{"formula": "hexagonal diplatinum silicide", "case": "(10-10) surface, film thickness 11.2 Å", "xc": "r²SCAN", "work function [eV]": 5.13, "measured": "Pt2Si (I4/mmm): work function = 5.6 eV (approximate mid-value of reported values)"}
{"formula": "Ir3CoW2", "sg": "R-3m", "xc": "GGA-PBEsol", "remark": "not the ground state", "energy of formation [eV/atom]": 0.14}
{"formula": "Si2SeS3", "sg": "Cm", "xc": "PBE+D3(BJ)", "mean distance from Se to its 2 nearest neighbours [Å]": 2.282, "mean distance from S to its 2 nearest neighbours [Å]": 2.146}
{"formula": "Ga2SeS", "sg": "P3m1", "case": "two-dimensional structure, 3 monolayers", "xc": "HSE06@PBE", "calculated smallest direct gap [eV]": 2.205}